Simulation summary

r2SCAN with HSE06 band edges gives a Mn interstitial in B3 aluminum arsenide (remark: a lower state may be missing; less sure for a partly filled d or f shell) a double donor level (+1/+2) above Ev of 1.33 eV, a double donor level (+1/+2) below Ec of 0.75 eV, a donor level (0/+1) above Ev of 1.78 eV and a donor level (0/+1) below Ec of 0.31 eV.

HISS predicts that a Ti substitutional in cubic carbon (Fd-3m) (net spin 1 μB at charge +1 and 0 μB at charge 0) (remark: this method missed its lab check) has a donor level (0/+1) above Ev of 0.30 eV and a donor level (0/+1) below Ec of 5.72 eV.

r2SCAN with HSE06 band edges predicts that an Ar interstitial in ferroelectric lithium niobate (remark: the carriers may be the host's own; a lower state may be missing; the host's gap is unsure; the carriers probably lie mostly on the host's atoms; the guest may have taken a host atom's site) has a transition level (0/+2) above Ev of 1.88 eV and a transition level (0/+2) below Ec of 3.15 eV.

HSE06 hybrid DFT gives Li on Ga's site next to Mg on Ga's site in wurtzite GaN (P63mc) (in its lowest form at each charge) (remark: the pair may not be bound; not checked against measurements) a double acceptor level (−2/−1) above Ev of 1.04 eV, a pressure coefficient of the (-1/-2) transition level relative to the valence band maximum of -4 meV/GPa and a pressure coefficient of the (-1/-2) transition level relative to the conduction band, as depth below the CBM of 42 meV/GPa.

HSE06 hybrid DFT predicts that a single F atom adsorbed on free-standing puckered GeSe monolayer (remark: such values missed their lab check) has a transition level (−1/+1) above Ev of 0.70 eV, a transition level (−1/+1) below Ec of 1.20 eV and a CTL (+1/-1) w.r.t. vacuum of -4.41 eV.

HISS gives a native P interstitial in zinc-blende indium phosphide (net spin 0 μB at charge +1 and 1 μB at charge 0) (remark: this method missed its lab check) a donor level (0/+1) above Ev of 1.08 eV and a donor level (0/+1) below Ec of 0.65 eV.

r2SCAN meta-GGA gives As on N's site in wurtzite AlN (P63mc) (net spin 1 μB at charge +3 and 2 μB at charge +2) (remark: the spin is unsure; one charge would lose its carrier to a band; this method missed its lab check) a triple donor level (+2/+3) above Ev of -0.37 eV and a triple donor level (+2/+3) below Ec of 5.27 eV.

DD-r2SCAN gives interstitial Rh in α-Al2O3 (R-3c) (in its lowest form at each charge) (remark: not checked against measurements) a double donor level (+1/+2) above Ev of 4.83 eV, a pressure coefficient of the (+2/+1) transition level relative to the valence band maximum of 2 meV/GPa and a pressure coefficient of the (+2/+1) transition level relative to the conduction band, as depth below the CBM of 48 meV/GPa.

HSE06 hybrid DFT gives Al on Zn's site next to a vacancy of S in zinc-blende ZnS (F-43m) (in its lowest form at each charge) (remark: the pair may not be bound; not checked against measurements) a transition level (+1/+3) above Ev of 1.14 eV, a pressure coefficient of the (+3/+1) transition level relative to the valence band maximum of -113 meV/GPa and a pressure coefficient of the (+3/+1) transition level relative to the conduction band, as depth below the CBM of 176 meV/GPa.

DD-RSH-CAM gives a Co interstitial in orthorhombic hafnium oxide (Pca2_1) (remark: a lower state may be missing; less sure for a partly filled d or f shell; a charge may not be stable; this method missed its lab check) a triple acceptor level (−3/−2) above Ev of 6.91 eV and a triple acceptor level (−3/−2) below Ec of 0.21 eV.

dielectric-dependent range-separated hybrid r2SCAN predicts that W_int inside the layer in free-standing WSi2N4 monolayer (remark: such values missed their lab check) has a double donor level (+1/+2) above Ev of -0.04 eV, a double donor level (+1/+2) below Ec of 3.30 eV, a CTL (+2/+1) w.r.t. vacuum of -5.83 eV, a double acceptor level (−2/−1) above Ev of 3.34 eV, a double acceptor level (−2/−1) below Ec of -0.08 eV and a CTL (-1/-2) w.r.t. vacuum of -2.45 eV.

r2SCAN with HSE06 band edges predicts that Al on Zr's site in ZrO2 (P42/nmc) (remark: the host's gap may be too narrow; the carriers probably lie mostly on the host's atoms; this method missed its lab check) has a transition level (+1/+3) above Ev of 1.41 eV and a transition level (+1/+3) below Ec of 4.30 eV.

HSEsol gives a Ga–C defect pair (Ga_{As}–C_{As}) in cubic gallium arsenide (in its lowest form at each charge) (remark: the spin is unsure) a donor level (0/+1) above Ev of 0.12 eV, a pressure coefficient of the (+1/0) transition level relative to the valence band maximum of -16 meV/GPa and a pressure coefficient of the (+1/0) transition level relative to the conduction band, as depth below the CBM of 126 meV/GPa.

dielectric-dependent range-separated hybrid r2SCAN gives a single Al atom adsorbed on free-standing puckered GeS monolayer (remark: the same atoms are lower as another defect; such values missed their lab check) a donor level (0/+1) above Ev of 2.01 eV, a donor level (0/+1) below Ec of 1.45 eV, a CTL (+1/0) w.r.t. vacuum of -4.14 eV, an acceptor level (−1/0) above Ev of 2.16 eV, an acceptor level (−1/0) below Ec of 1.30 eV and a CTL (0/-1) w.r.t. vacuum of -3.98 eV.

r2SCAN meta-GGA predicts that an O vacancy in tetragonal zirconium silicate (I4_1/amd) (net spin 0 μB at charge +2 and 1 μB at charge +1) (remark: one charge is never the lowest (negative U); this method missed its lab check) has a double donor level (+1/+2) above Ev of 2.68 eV and a double donor level (+1/+2) below Ec of 2.55 eV.

HSE06 hybrid DFT gives Ge-site Nb in triclinic Ge4S3Se (P-1) (an ordered alloy, on the 2i site with 3 S neighbours at a mean 2.44 Å) (remark: less sure for a partly filled d or f shell) a donor level (0/+1) above Ev of 0.49 eV, a donor level (0/+1) below Ec of 1.15 eV, an acceptor level (−1/0) above Ev of 1.34 eV and an acceptor level (−1/0) below Ec of 0.30 eV.

r2SCAN with HSE06 band edges gives Nb-site Be in zeta-niobium pentoxide (remark: a charge may not be stable; the host's gap is unsure; the carriers probably lie mostly on the host's atoms) a triple donor level (+2/+3) above Ev of 1.05 eV, a triple donor level (+2/+3) below Ec of 3.01 eV, a double donor level (+1/+2) above Ev of 1.12 eV and a double donor level (+1/+2) below Ec of 2.94 eV.

DD-r2SCAN gives a native O interstitial in HZO (Pc) (net spin 1 μB at charge +1 and 0 μB at charge 0) (remark: one charge is never the lowest (negative U)) a donor level (0/+1) above Ev of 1.13 eV and a donor level (0/+1) below Ec of 5.20 eV.

HSE06 + a hydrogenic model with r2SCAN's band mass predicts that Te-site C in monoclinic BiSbTe3 (P2/m) (an ordered alloy, on the 1a site with 4 Sb + 2 Bi neighbours at a mean 3.21 Å) (remark: an unsure finite-size correction; spin-orbit coupling matters here, and is left out; this method missed its lab check) has an acceptor level (−1/0) above Ev of 0.00 eV, an acceptor level (−1/0) below Ec of 0.63 eV, a double acceptor level (−2/−1) above Ev of 0.00 eV and a double acceptor level (−2/−1) below Ec of 0.63 eV.

HISS predicts that Ge-site W in rutile germanium dioxide (P4_2/mnm) (net spin 1 μB at charge +1 and 2 μB at charge 0) (remark: this method missed its lab check) has a donor level (0/+1) above Ev of 3.85 eV and a donor level (0/+1) below Ec of 1.19 eV.

r2SCAN meta-GGA gives a C–Al defect pair (C_{i}–Al_{Si}) in silicon-I (net spin 1 μB at charge 0 and 0 μB at charge -1, in a metastable form at charge 0) (remark: this method missed its lab check) an acceptor level (−1/0) above Ev of 0.44 eV and an acceptor level (−1/0) below Ec of 0.34 eV.

HSE06 hybrid DFT predicts that Ti-site Re in rutile (titanium dioxide) (remark: spin-orbit coupling matters here, and is left out; a charge may not be stable; less sure for a partly filled d or f shell; the host's gap is unsure) has a donor level (0/+1) above Ev of 2.38 eV and a donor level (0/+1) below Ec of 1.04 eV.

HSE06 hybrid DFT gives a Si–Fe defect pair (Si_{Ga}–Fe_{Ga}) in beta-gallium oxide (C2/m) (in its lowest form at each charge) (remark: its two charges lie on unlike sites or axes; not checked against measurements) a donor level (0/+1) above Ev of 3.32 eV, a pressure coefficient of the (+1/0) transition level relative to the valence band maximum of 19 meV/GPa and a pressure coefficient of the (+1/0) transition level relative to the conduction band, as depth below the CBM of 28 meV/GPa.

HSE06 on r2SCAN geometries gives an excess Cr atom in non-crystalline InGaZnO4 (mean over cells' lowest sites) (remark: not checked against measurements; a learned potential made the glass) a transition level (+3/+4) above Ev of 0.76 eV.